| Compound | Space group | Functional | Result |
|---|---|---|---|
| NiSbTe | P2₁/c | r²SCAN | volume 22.0 Å³ per atom |
| Zr₂Ni₂Zn | Immm | r²SCAN | permittivity at 633 nm (ε1) -3.5; permittivity at 633 nm (ε2) 18 |
| Ba4IrAu | I4/mcm | r²SCAN | absorption of a small sphere in water (400 to 700 nm) 28 μm²/μm³; absorption of a small sphere in water (700 to 1350 nm) 12 μm²/μm³ |
| Mg₃Ta₂O₈ | C2/c | r²SCAN | mean Bader charge (Mg) 1.76 e; mean Bader charge (Ta) 3.03 e; mean Bader charge (O) -1.42 e |